DFT results

Calculations on a surface Cu atom (bonded to 9 Cu, and to O of the adsorbate; 0.1 Å above the adsorbate-free surface's top heavy atom; one of 3 alike) beside the adsorbed product of the step H2O → OH* + H* (H2O dissociates at a bond to H) on Cu(111) (clean surface) (coverage 1.14 per nm²) with r2SCAN ΔSCF on r2SCAN+rVV10 geometries (remark: the product may have lower forms) yield a Cu 2p3/2 core-level binding energy relative to E$_{F}$ (calibrated against one experimental peak) of 932.38 eV, a Cu 2p3/2 binding energy shift relative to the substrate peak of -0.42 eV, an initial-state term of ΔE$_{B}$(Cu 2p3/2) relative to the substrate line of -0.43 eV and a ΔBE_final(Cu 2p3/2) vs. substrate peak of 0.01 eV.